## NbPt2Zn (space group P4/mmm, tetragonal), constrained to the MgNbPt2 lattice
LDA results
D(E) averaged from about 0.2 eV below to about 0.2 eV above E_F: 0.380 states/eV per atom